Computed values

## MgZnSe2 [P-4m2], C on Zn's site, an ordered alloy
DD-RSH-CAM results
most positive stable charge: 2 e
lowest thermodynamically stable charge state: -2 e

## cubic ordered Ga0.25Al0.75P [P-43m, no. 215], Re_Al center, ordered phase of the alloy
r²SCAN with HSE06 band edges results
most positive stable charge: 2 e
lowest thermodynamically stable charge state: -1 e

## 1T-HfS2, Te_S center
HSE06 hybrid DFT results
remark: a further charge may be stable
most positive stable charge: 4 e
lowest thermodynamically stable charge state: 0.00 e

## monoclinic BiSbTe3 [P2/m, no. 10], N_i center, ordered phase of the alloy
r²SCAN+rVV10 with HSE06 band edges results
remark: a lower state may be missing; a further charge may be stable; this method missed its lab check
most positive stable charge: 0.00 e
lowest thermodynamically stable charge state: -1 e

## Mg3CdTe4 [P-43m], Hf on Mg's site, an ordered alloy
DD-RSH-CAM results
most positive stable charge: 2 e
lowest thermodynamically stable charge state: -1 e

## luzonite Ga3AlAs4 [P-43m], Mn on Ga's site, an ordered alloy
r²SCAN with HSE06 band edges results
remark: this method missed its lab check
most positive stable charge: 0.00 e
lowest thermodynamically stable charge state: -1 e

## cubic ordered ZnSe0.25S0.75 [P-43m, no. 215], Ti_i center, ordered phase of the alloy
DD-RSH-CAM results
remark: a lower state may be missing; a further charge may be stable; this method missed its lab check
most positive stable charge: 3 e
lowest thermodynamically stable charge state: 0.00 e

## MgZnO2 [Pmc21], Bi on Mg's site, an ordered alloy
HSE06 hybrid DFT results
remark: a further charge may be stable
most positive stable charge: 1 e
lowest thermodynamically stable charge state: 0.00 e